DFT results

Formula; Space group; Case; Method; Remark; E_seg at the tighter in-plane site of the fault, negative for binding [eV]
ruthenium metal (Ru); P6_3/mmc, hexagonal; V solute atom at an Ru lattice site, coherent TB on (10-12),; RPBE on r2SCAN geometries; not checked against measurements; -0.341